Simulation summary

According to r2SCAN+U, PbGa2UBr8 (P2/m) has a number of electrons in occupied 6s states per Pb atom of 2.0, a lead 6s band centre (filled states only, valence band top at zero) of -7.24 eV, a number of electrons in occupied 6p states per Pb atom of 1.3, a number of electrons in occupied 4s states per Ga atom of 1.9, a gallium 4s band centre (filled states only, valence band top at zero) of -2.99 eV and a number of electrons in occupied 4p states per Ga atom of 0.9. At the DFT-r2SCAN level, YAuSi3 (No. 10) shows an interband imaginary permittivity ε″ at 3 eV of 19 and an interband imaginary permittivity ε″ at 5 eV of 9.6.